DFT results

| Crystal | Space group | Theory | Result |
|---|---|---|---|
| orthorhombic RuPb$_{3}$O$_{7}$ | No. 65 | r2SCAN meta-GGA | ρλ figure of merit along the worst transport axis 180 ×10⁻¹⁶ Ω m² |
| orthorhombic FeTaSi | No. 62 | r2SCAN meta-GGA | principal EFG component V$_{zz}$ at the Ta site -5.76 ×10²¹ V/m²; Ta-site field-gradient asymmetry parameter 0.16; absolute value of eQV_zz/h at the tantalum nucleus 441 MHz; max. NQR freq. (Ta) 94.3 MHz; principal EFG component V$_{zz}$ at the Fe site -0.70 ×10²¹ V/m²; Fe-site field-gradient asymmetry parameter 0.48 |